With rev-vdW-DF2 on r²SCAN+rVV10 geometries, we obtain for the reaction Si-N + HCl → Si-Cl + H-N of one molecule with one Si-N bond in amorphous SiOCN with 11% H (modelled as Si40O40N18C10H14) (at one 1.69 Å bond picked for a low transition state, with the attacked Si bonded to 2 O and 2 N, and the leaving N to 1 H and 2 Si at angles of 117° and 135° to the bond) (remark: not checked against measurements; the glass is a bond-switching model) a relative energy ΔE of the reactant complex (free gas + empty glass = 0) of -0.55 eV.

Calculations on the reaction Si-H + H2S → Si-SH + H2 of one molecule with one Si-H bond in hydrogenated amorphous silicon carbonitride (SiCN:H) with 39% H (modelled as Si36N22C28H54) (at one 1.5 Å bond picked for a low product, with the attacked Si bonded to 1 H, 1 N and 2 C, and the leaving H to 1 Si) with r²SCAN+rVV10 (remark: not checked against measurements; the glass is a bond-switching model) yield a relative energy ΔE of the reactant complex (free gas + empty glass = 0) of -0.44 eV.

With PBE0-D3(BJ) on r²SCAN+rVV10 geometries, we obtain for the reaction Si-C + HF → Si-F + H-C of one molecule with one Si-C bond in organosilicate glass (SiCOH) with CH2 as a quarter of its bridges (modelled as Si32C16O48H32) (at one 1.86 Å bond picked as typical, with the attacked Si bonded to 2 O and 2 C, and the leaving C to 2 H and 2 Si at angles of 107°, 110° and 115° to the bond) (remark: not checked against measurements; the glass is a bond-switching model) a relative energy ΔE of the reactant complex (free gas + empty glass = 0) of -0.45 eV.

With PBE0-D3(BJ) on r²SCAN+rVV10 geometries, we obtain for the reaction Si-Si + H2O → Si-OH + H-Si of one molecule with one Si-Si bond in silicon (amorphous, hydrogenated, 10 at.% H, cell formula H12Si108) (at one 2.43 Å bond picked for a low transition state and for a low product, with the attacked Si bonded to 4 Si, and the leaving Si to 4 Si at angles of 62°, 91° and 119° to the bond) (remark: not checked against measurements; a learned potential made the glass; some cells of the glass have a lower form) a relative energy ΔE of the reactant complex (free gas + empty glass = 0) of 0.09 eV.